{"formula": "a-InGaZnO4 model prepared by cooling at 3 K/ps", "case": "24 In atoms, defect-free, quenched sample 1", "xc": "r2SCAN with semicore states", "remark": "such values missed their lab check, which had only other elements; a learned potential made the glass", "avg. ¹¹⁵In QCC magnitude (C_Q, all sites) [MHz]": 224, "mean absolute value of C_Q (e²qQ/h) for ¹¹⁵In in the 11 InO5 polyhedra [MHz]": 259, "mean absolute value of C_Q (e²qQ/h) for ¹¹⁵In in the 12 InO6 polyhedra [MHz]": 194}